Computed values

| Compound | Symmetry | Case | Theory | Remark | Result |
|---|---|---|---|---|---|
| V3CrRu4 | Im-3m | - | r2SCAN | - | magnetic moment 0.56 μB/atom |
| LiSnAs | No. 166 | - | SOGGA | - | lowest optical phonon at the zone centre (negative if imaginary) 65.52 cm⁻¹ |
| NiPtAl2 | P4/mmm | +1.6% uniaxial strain along [001], other dimensions held | r2SCAN | - | computed band gap 0.00 eV |
| MoCo2 | No. 63 | under 15 GPa | r2SCAN | - | volume 11.2 Å³/atom |
| CaZnP | No. 12 | - | HSE12s | - | electron effective mass 0.46 m_e |
| Y2Rh3Al | No. 166 | - | r2SCAN | - | resistivity times mean free path, ρλ (along c) 11.00 10⁻¹⁶ Ω m² |
| La2ZnNiO6 | R-3 | on the lattice of La2ZnPtO6 | evGW@r2SCAN | - | computed smallest direct gap 3.010 eV |
| CoPdAs | No. 216 | - | PET-OMat-S (machine-learned potential) | - | lowest optical phonon at the zone centre (negative if imaginary) 183.8 cm⁻¹ |
| BeCd4Te5 | No. 82 | under 2 GPa | r2SCAN+D3(BJ) | without LO-TO splitting | highest zone-center phonon 447 cm-1 |
| Cd2GeSiAsP3 | No. 1 | - | PBEsol | doubtful | static dielectric constant 15.0 |
| Be4SO3 | No. 38 | -2% (001) biaxial strain | HISS | - | computed band gap 4.78 eV |
| LuAu4 | I4/mmm | - | HSE06 | - | lowest optical phonon at the zone centre (negative if imaginary) -37.77 cm⁻¹ |
| ZrAuCuAl | No. 216 | - | MACE-MPA-0 (machine-learned potential) | - | formation energy -0.43 eV/atom |
| TiSiSb | No. 129 | - | PBEsol | - | resistivity times mean free path, ρλ (in the basal plane) 12.53 10⁻¹⁶ Ω m²; resistivity times mean free path, ρλ (along c) 38.72 10⁻¹⁶ Ω m²; Poisson's ratio (Hill average) 0.178; longitudinal speed of sound in a polycrystal 6.363 km/s; transverse speed of sound in a polycrystal 3.982 km/s; elastic Debye temperature 503.0 K |
| PtSb2 | No. 225 | - | r2SCAN | - | lowest optical phonon at the zone centre (negative if imaginary) 105.1 cm⁻¹; electron-phonon coupling constant λ 0.350; electrons' mean free path at 300 K 11.77 nm |
| purple plague (AuAl2) | No. 225 | -1.2% (001) biaxial strain | HSE06 | - | lowest optical phonon at the zone centre (negative if imaginary) 229.5 cm⁻¹ |
| PbSb2SnO6 | R3 | - | MACE-MPA-0+D3(BJ) (machine-learned potential) | - | shear modulus (Hill average) 10.61 GPa; Young's modulus (Hill average) 28.60 GPa; elastic constant C11 76.95 GPa; elastic constant C12 42.37 GPa; elastic constant C13 10.75 GPa; elastic constant C33 35.89 GPa |
| ordered Hg0.25Zn0.75Te | No. 25 | - | r2SCAN | - | formation energy -0.46 eV/atom |
| Ca4Cu4SbAs3 | No. 107 | under 5 GPa | r2SCAN | - | density of states within about 0.4 eV of the Fermi level 0.092 states/eV per atom |
| CaZn3Al | No. 107 | under 2 GPa | PBEsol | - | volume 18.1 Å³/atom |
| Cu2AlBSe4 | No. 82 | +3% strain applied along the [001] axis | HSE06 | without LO-TO splitting | highest zone-center phonon 562 cm-1 |
| MgZnSeTe | Cc | - | BEEF-vdW | - | hole mass (harmonic mean over directions) 0.371 m_e; energy of mixing from Zn2SeTe and Mg2SeTe in the I-42d structure 9.970 meV/atom |
| Pb2Cd2S3Se | R-3m | - | AK13 | - | electron effective mass 0.25 m_e |
| ScGa2AlO6 | No. 12 | - | MACE-MPA-0+D3(BJ) (machine-learned potential) | - | volume 10.2 Å³/atom |
| MgSc2SnN4 | No. 121 | - | r2SCAN | - | volume 14.3 Å³/atom |
| V5WC3 | No. 156 | - | PBEsol | - | formation energy -0.48 eV/atom |
| RbLiCd3O4 | No. 8 | - | HSE06 | - | mean distance from the Rb site to its 6 nearest neighbours 2.936 Å |
| CaMgTe2 | No. 166 | - | TASK | - | hole mass (harmonic mean over directions) 0.415 m_e |
| SnSi3 | Pmma | -3% uniaxial strain along [001] | r2SCAN | - | volume 23.0 Å³/atom |
| Sb2Te2Se | No. 11 | - | r2SCAN+D3(BJ) | - | hole mass (harmonic mean over directions) 0.252 m_e |
| Na2HgSnS3Te | No. 8 | - | HSE06 | doubtful: it includes the strain energy of another functional's geometry | formation energy -0.65 eV/atom |
| NaZnCdAlSe3S | P1 | - | PBEsol | - | computed band gap 1.54 eV |